trigonal SnPt₂Te₆ in P3̄m1, -1.6% [0001] uniaxial strain
functional: PBE+D3(BJ)
density of states within about 0.2 eV of the Fermi level: 0.445 states/eV per atom
energy relative to the unstrained cell: 0.998 meV/atom
uniaxial stress, positive in tension: -0.890 GPa

CuSnO₂, 2D sheet, isotropic in-plane strain of +0.75%
functional: LDA
remark: doubtful: the average over energy may be far from the value at the Fermi level itself, and can even change the other way
density of states within about 0.2 eV of the Fermi level: 0.242 states/eV per atom

orthorhombic Ti₂SiGe in Pmma, (010) in-plane biaxial strain of +2%, no out-of-plane cell relaxation
functional: WC
density of states within about 0.2 eV of the Fermi level: 0.556 states/eV per atom

hexagonal TiCrN₂ in P6̄m2, at p = 4 GPa
functional: LDA
density of states within about 0.2 eV of the Fermi level: 0.969 states/eV per atom
mean Fermi velocity: 1.838 10⁵ m/s
spin polarisation near the Fermi level: 29.72 %

Au2AgIn2 in P3m1, +4.5% biaxial strain in the (0001) plane
functional: PBE+D3(BJ)
density of states within about 0.2 eV of the Fermi level: 0.379 states/eV per atom
energy relative to the unstrained cell: 15.10 meV/atom
mean in-plane stress, positive in tension: 0.933 GPa

Nb2S2SeTe in P3m1
functional: LDA
density of states within about 0.2 eV of the Fermi level: 1.045 states/eV per atom

cubic CsMoF₃ in Pm3̄m
functional: r2SCAN
density of states within about 0.2 eV of the Fermi level: 0.155 states/eV per atom
spin polarisation near the Fermi level: 100 %
largest spin moment on one atom: 3.451 μB

BiSb3Te6 in Cm
functional: LDA
remark: doubtful
density of states within about 0.2 eV of the Fermi level: 0.057 states/eV per atom